Simulation summary

When the CaAuCuGe₂ (100) surface (I4̄m2) (10.6 Å thick film) is calculated with DFT-r2SCAN, the N(E) within ~0.2 eV of EF is 0.417 states/eV per atom.
We ran r²SCAN+SOC on Pu (Fddd) and found that its N(E) within ~0.2 eV of EF is 1.839 states/eV per atom and its mean Fermi speed is 2.014 10⁵ m/s.
When Ba₂CuO₄ (I4/mmm) is calculated with WC, the N(E) within ~0.2 eV of EF is 0.625 states/eV per atom.
When the Mn₆Co₅Ga (010) surface (Cmmm) (18.1 Å thick film) is calculated with DFT-PBEsol, the N(E) within ~0.2 eV of EF is 0.895 states/eV per atom, the spin polarization P close to the Fermi level is 43.46 % and the largest single-site spin moment (m_max) is 3.257 μB.